First-principles data

An unsupported nanowire of diameter 1.36 nm with its axis along [010], made of PdSi (Pnma) (34 atoms per repeat, as Pd17Si17, 300 K, current along the wire) was studied in RPBE on rescaled r²SCAN geometries (remark: not checked against measurements), where its ballistic conductance for a Fermi level shift of -0.2 eV equals 7.73 G₀, its ballistic conductance for a Fermi level shift of -0.1 eV equals 8.00 G₀, its ballistic conductance for a Fermi level shift of +0.1 eV equals 7.11 G₀ and its ballistic conductance for a Fermi level shift of +0.2 eV equals 7.60 G₀. Within r²SCAN, a Ga atom (bonded to 4 O; 3.75 Å from the defect) at interstitial H (charge +1; as a hydroxyl; nearest metals In at 2.6 Å, Zn at 2.7 Å, In at 2.8 Å, Zn at 2.9 Å and In at 3.0 Å) in amorphous InGaZnO_x (In/Ga/Zn molar ratio 1/2/1) (remark: not checked against measurements; a learned potential made the glass; without the cell's charged background, about 0.2 eV higher per unit of positive charge; with the core hole its sign may differ) is found to have a Ga 1s XPS binding energy shift (initial-state approximation) referenced to the mean of all Ga sites in the defect-free film of -0.10 eV and an initial-state Ga 1s core-level binding energy shift relative to the same atom in the defect-free structure of 0.00 eV. Within HSE06 on r²SCAN geometries, an O atom (bonded to 3 Ga; 3.90 Å from the defect) at an O vacancy holding two H (charge +2; as one H on metal and a hydroxyl; the missing O was bonded to 2 Ga and 1 Zn; nearest metals Ga at 1.8 Å, Ga at 2.1 Å, Zn at 2.5 Å, Ga at 2.9 Å and Ga at 3.1 Å) in amorphous GaZnO_x (Ga/Zn = 5/1) (remark: such values missed their lab check; a learned potential made the glass) is found to have a nuclear quadrupole coupling constant C_Q of ¹⁷O of 6.02 MHz. Within r²SCAN on PBEsol geometries, randomly placed Ga atoms on Si sites in TiSi2 (Fddd) (2.9 per 100 lattice sites, or 4% of the Si sites) is found to have a N(EF) of 0.37 states/(eV atom). the aqueous cleavage of the Zn-S bond of Zn(OH)(H2O)2-SH (a cluster model of ZnS) by HCl (3 further explicit waters, etchant at 1 mol/L, its parts already together, a path on which the metal first binds the new group) was studied in ωB97M-V/SMD//B3LYP-D4 (remark: this method missed its lab check; the change with temperature is unreliable; the metal has fewer neighbors than in many solids, so may react far more easily than its film; the metal may hold too few waters; ωB97M-V's barriers on metals are below measured ones), where its overall free-energy barrier ΔG‡ (80 °C, largest climb from the reactants or any earlier minimum) equals 62.1 kJ/mol and its log10 of the Eyring rate constant per bond (s⁻¹) at 80 °C and 1 M preassociated etchant equals 3.7. Vanadium on the strontium site in cubic TiSrO₃ (Pm3̄m) was studied in r²SCAN, where its vanadium Bader net charge at a total defect charge of +3 equals 2.29 e, its vanadium Bader net charge at a total defect charge of +2 equals 2.10 e, its vanadium Bader net charge at a total defect charge of +1 equals 1.88 e and its vanadium Bader net charge at a total defect charge of 0 equals 1.58 e. a single W adatom on Au(111) under 1.5% of biaxial tension was studied in transition-state theory on RPBE with r²SCAN+rVV10's prefactor (remark: not checked against measurements; the adatom is metastable, as it's lower once it enters or rearranges the surface; the prefactor is assumed, and may be tenfold off; only a scale, as the barrier is under 3 kT), where its adatom-surface atom exchange rate per path at 100 °C equals 2.1e+11 s⁻¹, its adatom-surface atom exchange rate per path at 250 °C equals 4.2e+11 s⁻¹ and its adatom-surface atom exchange rate per path at 400 °C equals 6.2e+11 s⁻¹. the TiN/o-HfO₂/TiN stack in short circuit ((001)-oriented Pca2_1 film, Ti-terminated (111) electrodes) (8 cation planes thick, rock-salt TiN strained to fit the film, abrupt single-domain model, polarization counted from cubic fluorite, with 1/2 O removed and 1/2 N added for each outermost cation at its top interface, polarized toward the top interface) was studied in r²SCAN+rVV10 (remark: not checked against measurements; a band edge is near the Fermi level in r2SCAN+rVV10, so carriers may spill into the film), where its out-of-plane polarization ratio P_mid-film/P_bulk equals 87 %. A C atom (in C9H17N2Zr; bonded to H, 2 C and Zr; one of 5 alike) of the adsorbed product of the step ZrCp(NMe2)3 → Zr(C5H5)(NMe2)2* + NMe2* on bare Ge(100) p(2×2) surface with tilted dimers (coverage 0.78 per nm²) was studied in HSE06 ΔSCF on r²SCAN+rVV10 geometries (remark: not checked against measurements; the product may have lower forms; less sure, as electrons probably drifted into a level that the hole pulls down), where its shift in C 1s binding energy relative to the C with H, 2 C and Zr neighbours in gaseous ZrCp(NMe2)3 equals 0.09 eV. the aqueous conversion of C4H5O5⁻ (singlet, protonated at alcohol O and carboxyl O) to C4H5O5⁻ (singlet, closed by a hydrogen bond from an acidic OH to another of its oxygens, protonated at alcohol O and carboxyl O) (ligand, in any protonation state: L-malate) was studied in LC-ωPBE-D3(BJ)/SMD//B3LYP-D4 with no outer waters (remark: not checked against measurements), where its ΔG⦵ at 25 °C equals -16.8 kJ/mol. a 4-atom Zn cluster on Ru(0001) covered by a full monolayer of H in fcc hollow sites (lowest form found, unreacted with the surface) was studied in RPBE (remark: the same calculation in r2SCAN+rVV10 missed its lab check; a larger cell may hold a lower, longer shape), where its ΔE per atom relative to bulk metal equals 0.46 eV, its E_bind per atom, free-atom reference (positive = stable) equals 0.29 eV and its fragmentation energy, N → 2 + 2 atoms, both fragments adsorbed equals 0.39 eV. monoclinic (P21/c) HfO2 with Y on 12.5% of the cation sites and W on 6.25% of the cation sites (stress-free, one quasi-random Hf26Y4W2O64 cell) was studied in HSE06 (remark: not checked against measurements), where its theoretical energy gap (counting any defect levels) equals 3.86 eV.